| compound | symmetry | functional | result | lab value |
|---|---|---|---|---|
| rhombohedral TaK₃SeS₃ | R3m | r2SCAN+rVV10 | largest coupling of a longitudinal thickness vibration 10.9 %; largest longitudinal piezoelectric strain coefficient 52.7 pC/N; largest longitudinal piezoelectric stress coefficient 0.48 C/m²; largest transverse coefficient e31,f of a clamped film 0.80 C/m²; largest longitudinal piezoelectric voltage coefficient 458.6 mV m/N; largest harvesting figure e31,f²/ε 7.4 GPa | - |
| Li2CdTe2 | P3m1 | HSE06 hybrid DFT | calculated least direct gap 1.95 eV | - |
| NaSbO2 | Pca21 | r2SCAN+rVV10 | volume 17 Å³/atom | - |
| tetragonal AlCuTe₂ | P-4m2 | HSE06 hybrid DFT | calculated band gap 1.6 eV | AlCuTe2 (I-42d): band gap = 2.06 eV |